Calculated properties

Q: What does r2SCAN, under hydrostatic pressure give for Sr16AuZr7O32 (space group P-1)?
A: The hydrostatic bulk modulus is 121 GPa.

Q: What does an optimally tuned hybrid (PBE-based, with a spin-orbit correction) give for Ca8Sr3Ba5Si8 (space group P4mm)?
A: The calculated difference between the minimum direct gap and the fundamental gap with the optimally tuned hybrid functional is 0.00 eV.

Task: estimate the r2SCAN+rVV10 result for Zn2Ni5LiGeAs (space group R3m).
Answer: atomic volume 11.5 Å^3/atom

Q: What does r²SCAN give for Ca9As2Se6 (space group Cmcm)?
A: The density is 3.52 g/cm^3, the formation energy ΔEcp relative to the most competing phases is 42 meV atom⁻¹ and the crystal binding energy relative to isolated atoms is 4.34 eV per atom.

Q: What does r²SCAN give for Nb3K2S6 (space group P63/mcm)?
A: The magnetic moment per atom is 0.00 μ_B/atom.

Q: What does r2SCAN+rVV10 give for the (001) face of Ca2C3 (space group C2/m)?
A: The γ_surf is 1.01 J/m2.

Q: What does r²SCAN give for Al4CoSr (space group Pmma)?
A: The elastic shear modulus is 50 GPa and the modulus of elasticity in tension is 118 GPa.

Q: What does HSE give for In8BeZn4CdPbSe20 (space group P1)?
A: The calculated energy band gap is 1.29 eV.

Q: What does r²SCAN give for Zr5CSb3 (space group P63/mcm)?
A: The mean surface energy of the equilibrium morphology is 1.20 J/m2, the percentage of total facet area from the dominant form in the equilibrium morphology is 46 %, the flatness of the minimum-surface-energy crystal shape is 1, the elongation of the Wulff shape is 1.05, the Wulff crystal sphericity is 0.95 and the nanoparticle formation energy (size 5 nm) is -0.693 eV per atom.

Task: estimate the r2SCAN+rVV10 result for PtY2N2 (space group I4/mmm).
Answer: elastic shear modulus 95 GPa and modulus of elasticity in tension 239 GPa

Task: estimate the GGA-PBEsol result for Zr20Y17N40 (space group R-3m).
Answer: incompressibility 176 GPa

Task: estimate the GGA-PBEsol result for Pd6Ba9O2 (space group R-3).
Answer: elastic shear modulus 12 GPa and modulus of elasticity in tension 33 GPa

Task: estimate the r2SCAN+rVV10 result for AlGaZnLi2S5 (space group C2).
Answer: E_f -1.24 eV per atom

Task: estimate the r²SCAN result for Lu2O2Te (space group Pnma).
Answer: atomic volume 17.8 Å^3/atom

Task: estimate the r2SCAN+rVV10 result for Rb2GeCl4 (space group Pnma) (no spin).
Answer: density 3.04 g/cm^3 and crystal binding energy relative to isolated atoms 3.33 eV per atom

Task: estimate the HSE result for CaAs2O6 (space group C2/c).
Answer: calculated smallest direct gap 5.20 eV